Within r2SCAN+rVV10, one NH3 molecule in amorphous TiSi2O6 (at one cell's lowest site, centred 2.16 Å from the nearest atom of the undisturbed glass, closest contact N to Ti 2.27 Å, at rest) (remark: a learned potential made the glass; bonds of the glass change) is found to have a 7th highest harmonic frequency from the guest-only partial Hessian of 600 cm⁻¹, a 8th highest harmonic frequency from the guest-only partial Hessian of 520 cm⁻¹, a 9th highest harmonic frequency from the guest-only partial Hessian of 330 cm⁻¹, a 10th highest harmonic frequency from the guest-only partial Hessian of 220 cm⁻¹, a 11th highest harmonic frequency from the guest-only partial Hessian of 170 cm⁻¹ and a 12th highest harmonic frequency from the guest-only partial Hessian of 130 cm⁻¹.